Computed values

BaAgBr3 (#12) by r2SCAN meta-GGA -> hole effective mass (harmonic mean over directions) 1.022 m_0, maximum phonon frequency at Γ (simulation cell) 155.6 cm⁻¹
Ba2PdSe (R-3m) by GLLB-SC (remark: doubtful) -> hole effective mass (harmonic mean over directions) 0.536 m_0
K2ScInI4Br2 (#2) by DFT (PBEsol) -> hole effective mass (harmonic mean over directions) 0.747 m_0, Voigt–Reuss–Hill shear modulus 5.53 GPa, Hill-averaged Young's modulus 14.73 GPa, ν_VRH 0.332, polycrystalline longitudinal elastic wave velocity vl 2.389 km/s
Na2TlPBr6 (#148) by optPBE-vdW -> hole effective mass (harmonic mean over directions) 0.444 m_0